Measurements on MnCO3 (calcite, R-3c) find an ordered moment of 5 μB (for Mn). Calculations on rhodochrosite (MnCO3) [R-3c] (spins ferromagnetic) with PBE+U yield a largest single-site spin moment (m_max) of 4.658 Bohr magnetons.
With revPBE, we obtain for tetragonal LiAsCr4O8 [I-4m2] a largest single-site spin moment (m_max) of 2.723 Bohr magnetons.
With GGA-PBE, we obtain for rhombohedral MgSeO [R3] (at the lattice parameters of MgTeO) a mean NN distance of 2.033 Å and a mean first-shell distance ⟨R⟩ for the Se site of 1.955 Å.
With AM05, we obtain for trigonal CrMoN2 [P-3m1] a DOS near E_F (about ±0.2 eV) of 0.645 states/eV per atom.